With r2SCAN, we obtain for CaGeTe2 [R-3m] (under 3 GPa) a static k value of 46.2.